Task: estimate the DFT-r2SCAN result for L11 PtCu (R-3m).
Answer: volume 14 Å³ per atom